- rhombohedral NaYF4 in R-3m: rVV10 minimum optical phonon frequency ω_min at the Γ point (imaginary modes negative) 106.5 cm^-1
- Co2CuAl2 in R3m: PET-OMat-S (machine-learned potential) minimum optical phonon frequency ω_min at the Γ point (imaginary modes negative) 84.11 cm^-1
- hexagonal ordered Si0.5Sn0.5 in P6_3mc: CHGNet 0.3.0 (machine-learned potential) minimum optical phonon frequency ω_min at the Γ point (imaginary modes negative) -30.02 cm^-1
- tetragonal HfSi2C3 in I-4m2: PET-OMat-S (machine-learned potential) minimum optical phonon frequency ω_min at the Γ point (imaginary modes negative) 154.1 cm^-1
- rhombohedral ordered InTe0.5Se0.5 in R3m: LDA minimum optical phonon frequency ω_min at the Γ point (imaginary modes negative) 36.31 cm^-1
- trigonal Ga6N5P in P3m1: PBEsol minimum optical phonon frequency ω_min at the Γ point (imaginary modes negative) 56.60 cm^-1
- monoclinic Rb2SrSnBr6 in P2_1/c: SevenNet-0 (machine-learned potential) minimum optical phonon frequency ω_min at the Γ point (imaginary modes negative) -52.74 cm^-1
- tetragonal ZrNiSi2 in P4/mmm: PET-OMat-S (machine-learned potential) minimum optical phonon frequency ω_min at the Γ point (imaginary modes negative) -82.35 cm^-1
- orthorhombic Cd3Hg3Zn2Se8 in Cmm2, +2.4% equibiaxial strain in (001): PET-OMat-S (machine-learned potential) minimum optical phonon frequency ω_min at the Γ point (imaginary modes negative) 22.12 cm^-1
- Li3OCl in Pm-3m: r2SCAN minimum optical phonon frequency ω_min at the Γ point (imaginary modes negative) 158.0 cm^-1
- β-tin Si, uniaxial strain ∥ [110]: -2.4%: PBEsol minimum optical phonon frequency ω_min at the Γ point (imaginary modes negative) 133.7 cm^-1
- δ-WN in P-6m2, +2.4% uniaxial strain along [1-100]: PBE minimum optical phonon frequency ω_min at the Γ point (imaginary modes negative) 429.7 cm^-1
- orthorhombic ordered TaSi0.5Ge0.5 in Pmm2: r2SCAN minimum optical phonon frequency ω_min at the Γ point (imaginary modes negative) 126.7 cm^-1
- PbGe7 in Pmm2: r2SCAN minimum optical phonon frequency ω_min at the Γ point (imaginary modes negative) 42.95 cm^-1
- tetragonal Al2CoCu in P4/mmm, uniaxial strain ∥ [110]: +1.6%: LDA minimum optical phonon frequency ω_min at the Γ point (imaginary modes negative) 161.6 cm^-1
- rhombohedral CdHgSSe in R3m: PET-OMat-S (machine-learned potential) minimum optical phonon frequency ω_min at the Γ point (imaginary modes negative) 27.36 cm^-1
- orthorhombic ZrSnS4 in Cmmm: PET-OMat-S (machine-learned potential) minimum optical phonon frequency ω_min at the Γ point (imaginary modes negative) -40.73 cm^-1
- tetragonal ordered Cs0.6Na0.4Br in I4/mmm: PBE minimum optical phonon frequency ω_min at the Γ point (imaginary modes negative) -71.39 cm^-1, relative permittivity ε_r (electronic contribution, averaged over directions) 2.603
- Al4Se3S in P3m1: MACE-MPA-0+D3(BJ) (machine-learned potential) minimum optical phonon frequency ω_min at the Γ point (imaginary modes negative) 32.17 cm^-1
- hexagonal MgBi in P-6m2, +2% equibiaxial strain in (0001): r2SCAN (remark: doubtful: it relaxed to a cell whose proportions differ from the given one's by over 8%) minimum optical phonon frequency ω_min at the Γ point (imaginary modes negative) 144.5 cm^-1
- WC-type NbN, at p = 5 GPa: PBE minimum optical phonon frequency ω_min at the Γ point (imaginary modes negative) 519.0 cm^-1
- LiZnGa2 in P2/m: MACE-MPA-0 (machine-learned potential) minimum optical phonon frequency ω_min at the Γ point (imaginary modes negative) 58.47 cm^-1
- wurtzite ZnO in P63mc: PBEsol minimum optical phonon frequency ω_min at the Γ point (imaginary modes negative) 94.85 cm^-1
- hexagonal ThIrZn in P-62m: MACE-MPA-0 (machine-learned potential) minimum optical phonon frequency ω_min at the Γ point (imaginary modes negative) 66.45 cm^-1